Calculated properties

Within r2SCAN+rVV10, the etch step (*O)2SiF2 + HF(g) + NH3(g) → (*O)SiF3 + *OH + NH3(g) (HF breaking the Si-O back bond, with NH3 as the proton's relay) on a-SiO₂ with a surface fluorine concentration of 4.1 at./nm² (central Si with r(Si–F) = 1.56, 1.58 Å and r(Si–O) = 1.60, 1.61 Å before reaction, scissile bond 1.61 Å, A_cell = 1.45 nm²) (remark: this method missed its lab check on barriers; a barrierless path may exist; a higher saddle may lie on the way; a lower adsorbed state, with the proton already passed, may exist; one patch of a glass that a learned potential made; one site of one small amorphous model; the saddle covers only a later part of the step; the surface is metastable, as it has a lower form) is found to have a forward barrier from the adsorbed state of 0.30 eV and an overall energy barrier (largest increase from any state to a subsequent one, including desorption) of 1.03 eV. The reaction AsH3(g) + Cl* → AsH2* + HCl(g) (exchange with a surface group; the two bonds swap partners) at a surface Si atom on Cl-covered Si(110) (1.25 nm² cell) was studied in HSE06-D3(BJ)//r2SCAN+rVV10 with a CCSD(T) cluster correction (remark: not checked against measurements; includes the strain of a crowded layer), where its forward barrier from the adsorbed state equals 3.31 eV and its ETS relative to the separated reactants equals 3.13 eV. The reaction APTES → SiC9H23NO3* (in which the surface's N-Si bond parts; APTES = (3-aminopropyl)triethoxysilane) on NH₂/NH-terminated amorphous Si₃N₄ (4.3 NH₂/nm², 4.3 NH/nm²) (surface cell area 1.16 nm²) was studied in rev-vdW-DF2//r2SCAN+rVV10 (remark: r2SCAN+rVV10 missed its lab check on barriers; crowded by its periodic images; its edge-sharing tetrahedra may be unusually reactive; one patch of a glass that a learned potential made; the slab has a lower form), where its activation energy Ea referenced to the adsorbed state equals 1.47 eV. The reaction Si-CH3 + H2O → Si-OH + CH4 of one molecule with one Si-CH3 bond in organosilicate glass (SiCOH) with CH3/Si = 1 (Si₂₂C₂₂O₃₃H₆₆ model) (at the bond with the most stable TS found) was studied in rev-vdW-DF2 on r2SCAN+rVV10 geometries (remark: barely checked against measurements; the glass is a bond-switching model; probably about 0.2 eV too low, to judge by coupled cluster on molecules), where its transition-state energy above the molecule's lowest state beside the bond equals 1.83 eV. Within r2SCAN+rVV10, the reaction AsH3(g) → AsH2* + H* (dissociative adsorption) at the two atoms of one dimer (bare Ge and bare Ge) on Ge(001)-(2×1) with all other surface sites capped by Cl (2.56 nm² supercell) (remark: this method missed its lab check on barriers) is found to have an Ea (relative to the adsorbed state) of 0.83 eV, a transition state energy with respect to the isolated reactants of -0.44 eV and a backward reaction barrier of 1.52 eV. Within r2SCAN+rVV10, the reaction H* + H* → H2(g) (recombinative desorption) at two neighbouring top atoms (Ga-H and Ga-H) on H-covered GaN(0001), with one In atom in the nearest like top site that isn't bonded to the site (H on three top atoms in four, 1.05 nm² cell) (remark: this method missed its lab check on barriers) is found to have an activation energy of 2.55 eV. The etch step (*Ge)(*Si)SiF2 + HF(g) → (*Ge)SiF3 + *SiH (HF breaking the Si-Si back bond; once the site has reacted with 1 F2) on F-covered Si₀.₅Ge₀.₅(100) surface (2×1, 1 F on each dimer atom) (at the Si that starts bonded to F at 1.59, F at 1.59, Si at 2.34 and Ge at 2.38 Å, whose 2.34 Å bond breaks, 1.22 nm² cell) was studied in rev-vdW-DF2//r2SCAN+rVV10 (remark: r2SCAN+rVV10 missed its lab check on barriers; one random arrangement of the alloy), where its forward barrier from the adsorbed state equals 1.43 eV, its barrier height relative to the separated reactants equals 1.00 eV and its ΔE‡_rev equals 2.10 eV. The reaction FC6H4NH2 → C6H5FN* + H* (by N-H scission) on a-Al₂O₃ (7.2 OH/nm²) (surface cell area 1.11 nm²) was studied in r2SCAN+rVV10 (remark: this method missed its lab check on barriers; one patch of a glass that a learned potential made; the slab has a lower form), where its activation energy Ea referenced to the adsorbed state equals 1.26 eV and its TS energy relative to separated reactants equals -0.19 eV. The reaction Ru(dmbd)(CO)2* + H2 → Ru(dmbd)(CO)2(H2) (which leaves the surface) on a-TiO₂ (OH coverage 4.1 nm⁻²) after Ru(dmbd)(CO)₃(g) → Ru(dmbd)(CO)₂(ads) + CO(g) (surface cell area 1.46 nm²) was studied in optB88-vdW//r2SCAN+rVV10 (remark: not checked against measurements; one patch of a glass that a learned potential made), where its activation energy Ea referenced to the adsorbed state equals 0.60 eV, its TS energy relative to separated reactants equals 0.35 eV, its reaction energy before product desorption, relative to the separated reactants equals -0.11 eV, its overall reaction energy, separated reactants to separated products equals 0.79 eV and its energy cost of desorbing the volatile by-product equals 0.90 eV. Within optB88-vdW//r2SCAN+rVV10, the reaction OH* + BuSH → SBu* + H2O (BuSH = butanethiol) on GaN(0001) fully covered by OH and H₂O in a 3:1 ratio, one per top Ga site (surface cell area 1.05 nm²) (remark: r2SCAN+rVV10 missed its lab check on barriers; a lower path may exist; other bonds change too; the polar slab has an unscreened field; the slab has a lower form) is found to have an activation energy Ea referenced to the adsorbed state of 1.21 eV and a TS energy relative to separated reactants of 0.46 eV. Within rev-vdW-DF2//r2SCAN+rVV10, the reaction [C5H7O2]* + MoCl5 → Cl* + [C5H7O2]MoCl4* at a full inhibitor layer of acetylacetone (enol) (bound by Hacac → C5H7O2* + ½ H2; 3.3 per nm²) on clean molybdenum (110) surface (surface cell area 1.54 nm²) (remark: not checked against measurements; from a constrained structure, not a true saddle; the adsorbed precursor is ionized, so this holds only at about one per cell) is found to have an activation energy Ea referenced to the adsorbed state of 1.39 eV. The reaction Mo(cht)(CO)3 → Mo(cht)(CO)2* + CO* (Mo(cht)(CO)3 = tricarbonyl(cycloheptatriene)molybdenum) on bare C54-TiSi2(001) (1.57 nm² cell) was studied in optB88-vdW//r2SCAN+rVV10 (remark: r2SCAN+rVV10 missed its lab check on barriers; a lower, reacted state exists; a structure isn't fully relaxed; includes a rearrangement of the surface; its electronic state is in doubt; other bonds change too; the adsorbed molecule has a nearly broken bond; the slab has a lower form), where its activation energy Ea referenced to the adsorbed state equals 0.28 eV. The etch step *Ga + *OH + HBr(g) → *Ga-Br + H2O(g) (HBr turning OH into H2O) on GaAs(110), with one OH on each top Ga and one H on each top As (1.35 nm² supercell) was studied in ωB97M-V//r2SCAN+rVV10 (remark: not checked against measurements; a higher saddle may lie on the way; the saddle covers only a later part of the step; the surface is metastable, as it has a lower form), where its transition-state energy relative to the initial state of the path equals -0.01 eV, its TS energy relative to separated reactants equals -0.88 eV and its overall barrier including desorption (largest rise from any state to a later one) equals 0.41 eV. Within RPBE//r2SCAN+rVV10, the reaction Ru(EtCp)2 → C14H17Ru* + H* (by C-H scission; Ru(EtCp)2 = bis(ethylcyclopentadienyl)ruthenium) on bare Cu(111) (0.88 nm² cell) (remark: r2SCAN+rVV10 missed its lab check on barriers; crowded by its periodic images) is found to have an activation energy Ea referenced to the adsorbed state of 1.83 eV and a TS energy relative to separated reactants of 2.36 eV.